Calculations on a (100) film of GaSb (about 11 Å thick, with Bi for the outermost Sb) with vdW-DF-cx yield a calculated energy band gap of 0.00 eV.

With DFT-PBE, we obtain for cubic spinel cadmium indium oxide a longitudinal sound speed in the polycrystalline material of 5.287 km/s, a transverse sound velocity v_t of the polycrystalline aggregate of 2.584 km/s and a Debye temperature (elastic) of 354.3 K.

With DFT-PBE, we obtain for the Sb_Si defect (next to 2 As and 2 P) in Be2Si2As3P in Pm (1-in-8 replacement) a density of states within about 0.4 eV of the Fermi energy of 0.097 states/eV per atom.

Calculations on GaScAl2O6 in R3 with DFT-PBEsol yield a formation energy per atom of -2.93 eV/atom.

Calculations on the (100) face of RuNiSi2 (ruthenium nickel silicide) in P21 (13.7 Å thick layer) with DFT-PBEsol yield a workfunction of 4.46 eV.

Calculations on the Hf_Ca defect in CaBe2Ge2 (calcium beryllium germanide) in P4/nmm (1-in-8 replacement) with MACE-MPA-0 (machine-learned potential) yield a substitution energy of 1.30 eV.

With DFT-r2SCAN, we obtain for InGa3Al4 in Pm a V/N of 17.9 Å^3/atom.

With DFT-PBE, we obtain for As substituting for Se in WTaS3Se in P3m1 (1 in 4) (remark: doubtful) a density of states within about 0.4 eV of the Fermi energy of 0.493 states/eV per atom.